With r2SCAN on HSE06 geometries, we obtain for Tc on In's site in bixbyite In2O3 (Ia-3) (charge +3, spin 1/2, on the In site with 6 O at a mean 2.19 Å, about C2 symmetry, nucleus: In with 6 O at 2.10 to 2.34 Å, 3.4 Å from the atom with the most spin, mean of 2 alike) a quadrupole coupling eQVzz/h of ¹¹⁵In of 139 MHz and a net spin on the atom (in its Voronoi cell) of 0.009 electrons.